Hf₄AsTe₅ in C2/m, monoclinic
functional: r2SCAN+rVV10
reflectance (450 nm): 34 %
reflectance (550 nm): 44 %
reflectance (633 nm): 50 %
reflectance (650 nm): 50 %